Computed values

| crystal | system | theory | remark | result |
|---|---|---|---|---|
| gaseous RuF(OH) | name: fluoro(hydroxo)ruthenium | G0W0@ωB97X-D3(BJ)//ωB97X-D3(BJ) | not checked against measurements | ionization energy of occupied level 7, counted from the highest, degenerate levels grouped 12.0 eV; ionization energy of occupied level 8, counted from the highest, degenerate levels grouped 12.6 eV; ionization energy of occupied level 9, counted from the highest, degenerate levels grouped 13.0 eV; ionization energy of occupied level 10, counted from the highest, degenerate levels grouped 13.4 eV; ionization energy of occupied level 11, counted from the highest, degenerate levels grouped 14.4 eV; ionization energy of occupied level 12, counted from the highest, degenerate levels grouped 14.8 eV |
| gaseous VF5 | name: vanadium pentafluoride | G0W0@ωB97X-D3(BJ)//ωB97X-D3(BJ) | not checked against measurements | ionization energy of occupied level 7, counted from the highest, degenerate levels grouped 18.4 eV; ionization energy of occupied level 8, counted from the highest, degenerate levels grouped 36.7 eV; ionization energy of occupied level 9, counted from the highest, degenerate levels grouped 37.6 eV |
| gaseous Ru(EtCp)(CO)2 | name: dicarbonyl(ethylcyclopentadienyl)ruthenium | G0W0@ωB97X-D3(BJ)//ωB97X-D3(BJ) | not checked against measurements | ionization energy of occupied level 7, counted from the highest, degenerate levels grouped 9.7 eV; ionization energy of occupied level 8, counted from the highest, degenerate levels grouped 9.9 eV; ionization energy of occupied level 9, counted from the highest, degenerate levels grouped 10.4 eV; ionization energy of occupied level 10, counted from the highest, degenerate levels grouped 12.6 eV; ionization energy of occupied level 11, counted from the highest, degenerate levels grouped 12.8 eV; ionization energy of occupied level 12, counted from the highest, degenerate levels grouped 13.5 eV |
| gaseous CuCp(CNMe) | name: (cyclopentadienyl)(methyl isocyanide)copper | G0W0@ωB97X-D3(BJ)//ωB97X-D3(BJ) | not checked against measurements | ionization energy of occupied level 7, counted from the highest, degenerate levels grouped 12.9 eV; ionization energy of occupied level 8, counted from the highest, degenerate levels grouped 13.2 eV; ionization energy of occupied level 9, counted from the highest, degenerate levels grouped 14.8 eV; ionization energy of occupied level 10, counted from the highest, degenerate levels grouped 16.6 eV; ionization energy of occupied level 11, counted from the highest, degenerate levels grouped 17.0 eV; ionization energy of occupied level 12, counted from the highest, degenerate levels grouped 17.0 eV |
| gaseous Ti(NH2) | name: amidotitanium | G0W0@ωB97X-D3(BJ)//ωB97X-D3(BJ) | not checked against measurements | ionization energy of occupied level 7, counted from the highest, degenerate levels grouped 25.0 eV |
| gaseous Ti(tBu)Cl3 | name: (tert-butyl)trichlorotitanium | G0W0@ωB97X-D3(BJ)//ωB97X-D3(BJ) | not checked against measurements | ionization energy of occupied level 7, counted from the highest, degenerate levels grouped 12.9 eV; ionization energy of occupied level 8, counted from the highest, degenerate levels grouped 13.3 eV; ionization energy of occupied level 9, counted from the highest, degenerate levels grouped 13.8 eV; ionization energy of occupied level 10, counted from the highest, degenerate levels grouped 14.3 eV; ionization energy of occupied level 11, counted from the highest, degenerate levels grouped 15.7 eV; ionization energy of occupied level 12, counted from the highest, degenerate levels grouped 16.1 eV |
| gaseous FeCp(NH2) | name: amido(cyclopentadienyl)iron | G0W0@ωB97X-D3(BJ)//ωB97X-D3(BJ) | not checked against measurements | ionization energy of occupied level 7, counted from the highest, degenerate levels grouped 9.2 eV; ionization energy of occupied level 8, counted from the highest, degenerate levels grouped 10.4 eV; ionization energy of occupied level 9, counted from the highest, degenerate levels grouped 10.5 eV; ionization energy of occupied level 10, counted from the highest, degenerate levels grouped 11.4 eV; ionization energy of occupied level 11, counted from the highest, degenerate levels grouped 11.9 eV; ionization energy of occupied level 12, counted from the highest, degenerate levels grouped 12.3 eV |
| gaseous Mo(acac)3 | name: tris(acetylacetonato)molybdenum | G0W0@ωB97X-D3(BJ)//ωB97X-D3(BJ) | not checked against measurements | ionization energy of occupied level 7, counted from the highest, degenerate levels grouped 10.7 eV; ionization energy of occupied level 8, counted from the highest, degenerate levels grouped 11.0 eV; ionization energy of occupied level 9, counted from the highest, degenerate levels grouped 12.0 eV; ionization energy of occupied level 10, counted from the highest, degenerate levels grouped 12.5 eV; ionization energy of occupied level 11, counted from the highest, degenerate levels grouped 12.5 eV; ionization energy of occupied level 12, counted from the highest, degenerate levels grouped 12.9 eV |
| gaseous SnH2I | name: dihydridoiodotin | G0W0@ωB97X-D3(BJ)//ωB97X-D3(BJ) | not checked against measurements | ionization energy of occupied level 7, counted from the highest, degenerate levels grouped 12.5 eV; ionization energy of occupied level 8, counted from the highest, degenerate levels grouped 16.1 eV; ionization energy of occupied level 9, counted from the highest, degenerate levels grouped 16.8 eV; ionization energy of occupied level 10, counted from the highest, degenerate levels grouped 21.1 eV |
| gaseous SiPh(OMe) | name: methoxo(phenyl)silicon | G0W0@ωB97X-D3(BJ)//ωB97X-D3(BJ) | - | ionization energy of occupied level 7, counted from the highest, degenerate levels grouped 12.6 eV; ionization energy of occupied level 8, counted from the highest, degenerate levels grouped 13.8 eV; ionization energy of occupied level 9, counted from the highest, degenerate levels grouped 14.5 eV; ionization energy of occupied level 10, counted from the highest, degenerate levels grouped 15.0 eV; ionization energy of occupied level 11, counted from the highest, degenerate levels grouped 15.6 eV; ionization energy of occupied level 12, counted from the highest, degenerate levels grouped 16.9 eV |
| gaseous Cr(C2H4)(CO)5 | name: pentacarbonyl(ethylene)chromium | G0W0@ωB97X-D3(BJ)//ωB97X-D3(BJ) | not checked against measurements | ionization energy of occupied level 7, counted from the highest, degenerate levels grouped 14.5 eV; ionization energy of occupied level 8, counted from the highest, degenerate levels grouped 15.1 eV; ionization energy of occupied level 9, counted from the highest, degenerate levels grouped 15.4 eV; ionization energy of occupied level 10, counted from the highest, degenerate levels grouped 15.9 eV; ionization energy of occupied level 11, counted from the highest, degenerate levels grouped 16.1 eV; ionization energy of occupied level 12, counted from the highest, degenerate levels grouped 16.6 eV |
| gaseous PMe2(NEtMe) | name: (ethylmethylamino)dimethylphosphine | G0W0@ωB97X-D3(BJ)//ωB97X-D3(BJ) | - | ionization energy of occupied level 7, counted from the highest, degenerate levels grouped 13.8 eV; ionization energy of occupied level 8, counted from the highest, degenerate levels grouped 14.1 eV; ionization energy of occupied level 9, counted from the highest, degenerate levels grouped 14.5 eV; ionization energy of occupied level 10, counted from the highest, degenerate levels grouped 14.7 eV; ionization energy of occupied level 11, counted from the highest, degenerate levels grouped 15.2 eV; ionization energy of occupied level 12, counted from the highest, degenerate levels grouped 15.9 eV |